Calculated properties

Calculations on the complex formed by Y on the La site and Y on the La site in A-La<sub>2</sub>O<sub>3</sub> (charge -1, spin 1/2, about C1 symmetry, nucleus: La with 7 O at 2.34 to 2.93 Å, 3.79 Å from the atom with the most spin) with PBEsol on HSE06 geometries (remark: the defect's images may have set the spin's place; the isotropic part lacks core polarization) yield an A<sub>iso</sub>(¹³⁹La) of 6.55 MHz and a ¹³⁹La dipolar hyperfine term A<sub>dip</sub> (A∥ = A<sub>iso</sub> + 2A_dip) of 5.04 MHz.